Calculated properties

T-phase (P42/nmc) HfO2 (112) film with 8 layers of metal ions and vacuum on both sides, hkl in the 3.6 × 3.6 × 5.2 Å cell setting, 1 NH3/36 Å² adsorbed on each face by r2SCAN+rVV10 (remark: not checked against measurements; it may have no barrier to the lower form; only metastable) => average cation Bader charge in cation layer 1 from the surface (averaged over both surfaces) 2.61 e, average cation Bader charge in cation layer 2 from the surface (averaged over both surfaces) 2.65 e, average cation Bader charge in cation layer 3 from the surface (averaged over both surfaces) 2.68 e, average cation Bader charge in cation layer 4 from the surface (averaged over both surfaces) 2.67 e
α-quartz SiO2 (space group P3221), Ga on Si's site next to P on Si's site, charge 0, atom: P with 4 O at 1.49 to 1.55 Å, part of the defect by PBEsol ΔSCF on r2SCAN geometries (remark: such values missed their lab check, which had only other elements) => ΔE_B(P 2p) relative to P_Si (q = +1) -1.39 eV
trisilylamine adsorbed on AlN(0001), with NH2 on three in four of the top Al atoms and NH3 on the rest, associative (non-dissociative) adsorption at 1.00 nm⁻² by ωB97M-V//r2SCAN+rVV10 (remark: not checked against measurements; the slab has an unscreened polarization field) => adsorption energy (negative if bound) -0.59 eV
surface reaction TiF2(ads) + H(ads) → TiF(ads) + HF(ads) on Si-terminated C49 TiSi2(021) (a < c < b setting) by harmonic transition-state theory on RPBE//rev-vdW-DF2 (remark: the saddle is only one stage's, and another may be higher; DFT didn't follow the whole path) => log10 of the reverse reaction rate per site in s⁻¹ at unit coverages and 300 °C 8.5
vapor-phase conversion of WF6 and SiCl4 into WClF5 and SiCl3F by exchange of ligands by ωB97M-V//ωB97X-D3(BJ) (remark: not checked against measurements) => molar reaction enthalpy Δ_rH at T = 298 K -9.3 kJ/mol, reaction Gibbs free energy (T = 100 °C, p = 1 bar) -18.8 kJ/mol, reaction Gibbs free energy (T = 200 °C, p = 1 bar) -21.4 kJ/mol, reaction Gibbs free energy (T = 300 °C, p = 1 bar) -23.9 kJ/mol, reaction Gibbs free energy (T = 400 °C, p = 1 bar) -26.4 kJ/mol
diamond cubic Si (space group Fd-3m, No. 227), Cu at an interstitial site adjacent to Zn at a substitutional site, q = 0, S = 1/2, approximate Cs symmetry by r2SCAN on HSE06 geometries => integrated spin density summed over all Cu sites 0.06 electrons, integrated spin density summed over all Si sites 0.86 electrons, integrated spin density summed over all Zn sites 0.08 electrons
antimony interstitial in amorphous Al2O3, mean over the most stable site of each cell by r²SCAN (remark: not checked against measurements; a learned potential made the glass) => charge-state transition level (3+/+) referenced to the VBM 1.75 eV, charge-state transition level (+/0) referenced to the VBM 2.80 eV, charge-state transition level (0/-) referenced to the VBM 2.89 eV
thermal ALD of RhAl on Al/Rh-terminated RhAl(110) from Rh(Me-amd)(CO)2, then Al(N(CH3)2)3, then H2, doses: 10 Pa for 2 s then 100 Pa for 10 s then 100 Pa for 10 s, with 5 s purges, Me-amd: N,N'-dimethylacetamidinate by a mean-field microkinetic model on optB88-vdW//rev-vdW-DF2 (worse than guessing on published processes) (remark: this model missed its lab check; growth from the precursor alone may be false; the precursor already loosens a ligand as it lands; the model has no sink for the precursor's carbon, so any that stays limits growth; unlimited, CVD-like growth from an endless supply of gas, with solid C favoured) => net per-cycle Al growth at 400 °C 17000 atoms/nm², net per-cycle Rh growth at 400 °C 16000 atoms/nm²